compound  space group  observed  functional  enthalpy of formation [eV/atom]
Sn3S5  R3m  -  HSE06+D3  -0.47
NaSr2Ge2  P4/mbm  -  DFT-r2SCAN  -0.51
La2AsTe  P4/mmm  -  r2SCAN+rVV10  -1.83
strontium zirconium oxide (Sr2Zr7O16)  P-31m  -  DFT-r2SCAN  -3.63
ScAlCO  R-3m  -  DFT-HSE06  -1.84
Rb6PtGe2O2S6  P21/c  -  rev-vdW-DF2  -1.20
V7SbO20  P1  -  r2SCAN+rVV10  -2.36
RuZn5  Immm  -  DFT-r2SCAN  -0.14
beryllium gallium carbide (Be2GaC)  P-3m1  -  DFT-r2SCAN  -0.15
intermetallic HfZr3Cu4  P4mm  -  DFT-r2SCAN  -0.13
hafnium osmium tin germanide (Hf2Os4SnGe)  R-3m  -  DFT-r2SCAN  -0.32
AgO  P2/c  AgO (P21/c): formation enthalpy = -12 kJ/mol, or -0.0622 eV/atom  DFT-r2SCAN  -0.10
CuSi2P3  Cc  -  DFT-HSE06  -0.27
Ba5Rh2Pd2Ge4H5F  I-4m2  -  DFT-PBEsol  -0.88
tolbachite (CuCl2)  C2/m  formation enthalpy = -220.1 kJ/mol, or -0.7604 eV/atom (298 K)  r2SCAN+rVV10  -0.80
intermetallic Ir3AlBi2  P-62m  -  DFT-r2SCAN  0.13